First-principles data

Crystal; Symmetry; System; Theory; Remark; Result
interface joining the (111) face of fcc iridium to the (010) face of MnP-type PtSi; -; stack given from the bottom upwards, 15:3 matched surface cells, coherency strain up to 2.9%, azimuthal misorientation 4° between successive crystals' close-packed rows; r2SCAN + Landauer transport; "this method missed its lab check on sharp joins of pure metals; an idealized interface"; "resistance–area product (RA) 1.75 fΩ m²; mean electron reflectivity seen from the lower Ir 82.9 %; mean backscattering probability for electrons from the upper PtSi 27.6 %; Landauer conductance per unit area 0.3168 ×10¹⁵ S/m²"
the reaction SiHF* → SiF* + H* on Si-terminated MnP-type RhSi(011) (axes b < a < c); -; -; RPBE//rev-vdW-DF2; not checked against measurements; energy change of the surface reaction, each species adsorbed on its own -0.10 eV
polar orthorhombic ZrO2 (space group 29) with cation-site In at 6.25% and compensating O vacancies on 1.56% of the O sublattice; -; single-domain (111) epitaxial film at 0% in-plane biaxial strain, single Zr30In2O63 SQS, 1 ∥ long axis, 3 ∥ polarization defined relative to the fluorite phase; r2SCAN meta-GGA; not checked against measurements; "elastic stiffness C11 336 GPa; elastic stiffness C22 376 GPa; elastic stiffness C33 379 GPa; elastic stiffness C23 128 GPa; elastic stiffness C13 103 GPa; elastic stiffness C12 133 GPa"
gas-phase silylation Mo(CH2CHCH2)Cp(CO)2 + Si2H6 → Mo(SiH3)Cp(CO)2 + SiH3CH2CHCH2; -; -; transition-state theory with Eckart tunneling on PW6B95-D3(BJ)//ωB97X-D3(BJ); not checked against measurements; "log₁₀ of the rate coefficient in cm³ molecule⁻¹ s⁻¹ at 100 °C in the high-pressure limit -40.4; log₁₀ of the rate coefficient in cm³ molecule⁻¹ s⁻¹ at 200 °C in the high-pressure limit -35.1; log₁₀ of the rate coefficient in cm³ molecule⁻¹ s⁻¹ at 300 °C in the high-pressure limit -31.7; log₁₀ of the rate coefficient in cm³ molecule⁻¹ s⁻¹ at 400 °C in the high-pressure limit -29.2"
the aqueous cleavage of the Ge-O bond of GeF3-OSiH3 (a cluster model of SiGe's oxide) by HF2⁻; -; 3 further explicit waters, etchant at 1 mol/L, an alternative to the lowest path found, associative path; r2SCAN-D4/SMD//B3LYP-D4; "this method missed its lab check; rough, as a constrained structure stands in for a saddle"; largest free energy barrier at 25 °C measured from the reactants or any preceding minimum 51.2 kJ mol⁻¹
gas-phase DI channel e⁻ + MoOCl(NH2) → 2e⁻ + MoCl(NH2)⁺ + O; -; -; r2SCAN-D4//ωB97X-D3(BJ); "not checked against measurements; a ground state's spin is unsure"; thermodynamic threshold energy at 0 K 14.21 eV
amorphous Ga2O3; -; Ga atom (bonded to 4 O at 1.86 to 1.91 Å), defect-free, quenched sample 4; r2SCAN with semicore states; "such values missed their lab check; a learned potential made the glass; the sign means little, as η is near 1"; ⁷¹Ga C_Q 20.4 MHz
Rh; Fm-3m; (111) ISF, normal strain of +3% across the plane (positive = tensile), σ_⊥ held at the resulting value and its work included; r2SCAN meta-GGA; rough; excess volume per unit fault area, ΔV/A 0.02 Å
low-cristobalite SiO2(101) with 4.9 single silanol groups per square nanometre; -; "reaction O-GaEt2* + H2O → O-GaEt(OH)* + C2H6 (co-reactant's ligand exchange; following O-H* + GaEt3 → O-GaEt2* + C2H6; the grafted Ga is bonded to one O and one OH of the surface), cell cross-section 1.63 nm² parallel to the surface"; ωB97M-V//r2SCAN+rVV10 with a CCSD(T) cluster correction; not checked against measurements; "adsorption energy before reaction (negative if bound) -0.85 eV; energy of the separated products relative to the separated reactants -0.61 eV; E_rxn with the gaseous product still adsorbed, relative to the separated reactants -0.80 eV; product desorption energy 0.19 eV"
[Co(C3H3O4)(H2O)5]⁺(aq); -; "octahedral, quartet, ligand bound by 1 carboxyl O, protonated at carboxyl O; ligand, in any protonation state: malonate"; ωB97M-V/SMD//B3LYP-D4 with no outer waters; -; "energy of the highest occupied molecular orbital -10.245 eV; LUMO energy (may be a diffuse state) 0.450 eV; solvation energy from a continuum solvent model -413.5 kJ mol⁻¹; μ (center-of-mass origin) 19.92 D"
amorphous In-Ga-Zn oxide (In:Ga:Zn = 1:3:2); -; "Ga atom (bonded to 4 O; to 5 O without the defect; 2.33 Å from the defect) at an O vacancy holding one H (charge +1; as H on metal; the missing O was bonded to 3 Ga and 1 Zn; nearest metals Ga at 1.8 Å, Ga at 2.2 Å, Ga at 2.3 Å, Zn at 2.3 Å and Ga at 2.9 Å)"; LAK on r2SCAN geometries; "such values missed their lab check; a learned potential made the glass"; ⁷¹Ga C_Q 10.9 MHz
β-Si3N4(0001) with 6.0 OH and 6.0 NH per nm²; -; "reaction O-H* + HfCl4 → O-HfCl3* + HCl at a full inhibitor layer of (dimethylamino)trimethylsilane (bound by SiMe3(NMe2) + H* → SiC3H9* + C2H7N; 2.0 per nm²), less one molecule per cell,, 1.50 nm² cell, gas at 10 Pa"; transition-state theory on rev-vdW-DF2//r2SCAN+rVV10; "not checked against measurements; from a constrained structure, not a true saddle; the slab has a lower form; with estimated vibrations"; "k_B T² d ln k/dT for the reaction from the adsorbed state at 250 °C 1.45 eV; log k (base 10, k in s⁻¹) for the surface reaction from the adsorbed state at 250 °C -0.9; log10 of the fraction of impinging molecules that react at 250 °C -3.8"